Crystal & Symmetry & System & Method & Remark & Result \\
\hline
Zn2SnTe2Se2 & P2 & at 4 GPa & HISS & doubtful: the k-points may have missed a band edge, or a crossing of bands & theoretical energy gap 0.87 eV \\
KSeO2Cl & P21/m & - & r2SCAN & - & theoretical energy gap 2.19 eV \\
scandium oxysulphide (Sc2O2S) & P-3m1 & +1.5% biaxial strain in the (0001) plane & r2SCAN & - & unit cell dimension a 3.594 Å; lattice parameter c 6.197 Å; mass per unit volume 3.688 g/cm³; average nearest-neighbour interatomic distance 2.245 Å; shortest O–neighbor distance in the first coordination shell 2.123 Å; maximum first-shell bond length around oxygen 2.138 Å \\
Na3InI3Cl3 & P1 & - & PBEsol & - & E_f -1.33 eV per atom \\
MoPtAl2 & P4/mmm & -2% biaxial strain in the (001) plane & rev-vdW-DF2 & without LO-TO splitting & top zone-centre optical mode 355 1/cm \\
LiMgBN2 & I-4m2 & - & GW (G0W0@r2SCAN) & - & theoretical energy gap 4.69 eV \\
Ta2NbV3AsP5 & Cm & - & AM05 & doubtful: it includes the strain energy of another functional's geometry & Ta2Nb4AsP5–Ta2V4AsP5 mixing energy (Cm endmembers as reference) 3.489 meV atom⁻¹ \\
AlIn3N2PAs & Pm & - & LDA & doubtful: it includes the strain energy of another functional's geometry & In4N2PAs–Al4N2PAs mixing energy (Pmm2 endmembers as reference) 17.59 meV atom⁻¹ \\
Cs2NaTaSe4 & I-42m & - & r2SCAN & - & E_f -1.30 eV per atom \\
LaTeF & P4/nmm & - & PBEsol & - & compression modulus 76 GPa \\
Ra4AsP3H4 & R3m & - & DD-PBE0 & - & theoretical energy gap 1.90 eV \\
Zn2CdSe2Te & Cmc2_1 & - & PET-MAD-S 1.6 (machine-learned potential) & - & E_f -0.74 eV per atom \\
InAl2NAs2 & I-4m2 & +3% biaxial strain in the (001) plane, other dimensions held & r2SCAN & - & E_strained − E_unstrained 22.41 meV atom⁻¹; mean in-plane stress σ_∥ (positive = tensile) 5.946 GPa \\
HfMoNb2Ge2 & I4mm & - & PBEsol & doubtful: the cell is unstable against strain in DFT & C11 164.2 GPa; C12 201.8 GPa; C13 132.6 GPa; C33 325.7 GPa; C44 39.83 GPa \\
BaSrNF & R3m & - & PBEsol & - & E_f -1.88 eV per atom \\
AuGaS2 & I-42d & - & BEEF-vdW & - & frequency of the lowest Γ-point optical mode (negative values denote imaginary frequencies) -44.03 1/cm \\